Simulation summary

HSE06 run on monoclinic HfO2 [P2_1/c], Sc–F complex (Sc_Hf–F_i) (remark: Sc_Hf–F_i(0) can rearrange into a lower defect; the host may rearrange around Sc_Hf–F_i(0); Sc_Hf–F_i can rearrange into a lower defect; the host may rearrange around Sc_Hf(+1); F_i(+1) can rearrange into a lower defect; F_i can rearrange into a lower defect) finished: pairing energy for Fermi level at the host's own trapped hole's level (positive if bound) = 0.34 eV